At the PBEsol+D3(BJ) level, Sr3AsSb (space group Pm-3m, No. 221) (remark: doubtful: the gap is so narrow that the bands may be inverted) shows a hole mass (harmonic mean over directions) of 0.066 m_e.
At the PBE level, Cs3RbCl4 (space group Cmmm, No. 65) (+1% biaxial strain in the (001) plane) shows a volume of 37 Å³/atom.